Calculated properties

When the (0001) stacking fault (5,2) in hexagonal SiC in P63mc (4H polytype, Zhdanov numbers counted towards the Si face) is calculated with LDA on r²SCAN geometries, the change in electron potential energy across the fault in the direction of the cation face is -0.188 eV.